First-principles data

Within PBEsol, Ge randomly substituted for Al in NiAl in No. 221 (11.8 per 100 lattice sites, or 24% of the Al sites) is found to have a d_min(Ge–Ge) of 2.91 Å, a minimum interatomic distance r_min for Ge-Al pairs of 2.78 Å, a minimum interatomic distance r_min for Ge-Ni pairs of 2.40 Å, a d_min(Al–Al) of 2.77 Å, a minimum interatomic distance r_min for Al-Ni pairs of 2.43 Å and a d_min(Ni–Ni) of 2.70 Å.